First-principles data

formula  case  method  remark  thermodynamic charge-state transition energy (+2/+1) from the valence band top of Si0.5Ge0.5 [eV]  thermodynamic charge-state transition energy (+2/0) from the valence band top of Si0.5Ge0.5 [eV]
regular Si-Si bond with added 2 H near the interface of SiO2 on relaxed Si0.5Ge0.5(001)  0.7 Å into the Si0.5Ge0.5 from interface 2  hybrid DFT (HSE06)  one site in one model; one charge is only metastable; the passivant doesn't stay bonded at the defect; this method missed its lab check  -0.13  -1.23